First-principles data

crystal & symmetry & case & theory & remark & result \\
\hline
AlClS & P3m1, trigonal & +1.5% [1-100] uniaxial strain & rVV10 & - & atomic volume 23.7 Å³/atom \\
Ag2ZnGa & Cmmm & - & PBEsol & without LO-TO splitting & highest phonon wavenumber at q = 0 (without LO–TO splitting) 183 1/cm \\
HgS$_2$Zr & R-3m, rhombohedral & - & PBEsol & - & incompressibility 25 GPa \\
Bi$_6$Ca$_3$HfZr$_2$ & C2/m, monoclinic & - & r²SCAN+SOC & doubtful: it includes the strain energy of another functional's geometry & CaZrBi$_2$–CaHfBi$_2$ mixing energy (R-3m endmembers as reference) -0.185 meV atom⁻¹ \\
PdPt & P-6m2, hexagonal & - & PBEsol & - & D(E) averaged from about 0.2 eV below to about 0.2 eV above E$_F$ 2.030 states/eV per atom; mean Fermi speed 2.864 10⁵ m/s; directionally averaged bare plasma frequency 6.464 eV; ω$_p$ (basal plane) 7.131 eV; c-axis unscreened plasma energy 4.861 eV; ρ$_{0λ}$ averaged over transport directions 4.741 10⁻¹⁶ Ω m² \\
Al$_5$As$_3$O$_3$ & Pmm2, orthorhombic & - & SOGGA & - & formation energy per atom -1.27 eV per atom \\
CdMnSn & P4/nmm & - & rVV10 & not the ground state & D(E) averaged from about 0.4 eV below to about 0.4 eV above E$_F$ 0.733 states/eV per atom; ω$_{max}$(Γ) of the simulation cell 202.3 1/cm; largest single-site spin moment (m$_{max}$) 3.329 μ_B \\
ordered Cd$_{0.75}$Zn$_{0.25}$Te$_{0.75}$S$_{0.25}$ & Pmm2, orthorhombic & - & MACE-MPA-0 (machine-learned potential) & - & formation energy per atom -0.50 eV per atom \\